First-principles data

IrPtSn2 (space group P-3m1) was studied in r2SCAN, where its incompressibility equals 158 GPa.
Within r2SCAN, La3TlC (space group Pm-3m, no. 221) is found to have an incompressibility of 59 GPa.
Within r2SCAN, Bi2Ti3(PO4)6 (space group R3, no. 146) is found to have an incompressibility of 60 GPa.
Within r2SCAN, FeRuSb4 (space group P2/m, no. 10) is found to have an incompressibility of 92 GPa.
Within r2SCAN, ZnAlPSe (space group R3m, no. 160) is found to have an incompressibility of 77 GPa.
LuBi2O4Cl (space group P4/mmm, no. 123) was studied in r2SCAN, where its incompressibility equals 80 GPa.
La4B2N5 (space group C2/m, no. 12) was studied in r2SCAN, where its incompressibility equals 138 GPa.
LaMn2C2 (space group I4/mmm) was studied in r2SCAN, where its incompressibility equals 144 GPa.
Within r2SCAN+rVV10, MgNi2Bi4 (space group Cmcm) is found to have an incompressibility of 42 GPa.
ErPt2Si2 (space group P4/nmm, no. 129) was studied in r2SCAN, where its incompressibility equals 171 GPa.
Y2ScZnO (space group P4/mmm, no. 123) was studied in r2SCAN, where its incompressibility equals 91 GPa.
In experiments on ZrCr2 (C15, Fd-3m), the bulk modulus is 162 GPa. Within r2SCAN, ZrCr2 (space group Cmcm, no. 63) is found to have an incompressibility of 85 GPa.